As measured, Sm (R-3m) has an ordered moment of 0.1 μB (rhombohedral, for Sm). r2SCANh gives α-samarium (remark: 4f moments left out) a spin moment of Sm of 0.29 μB.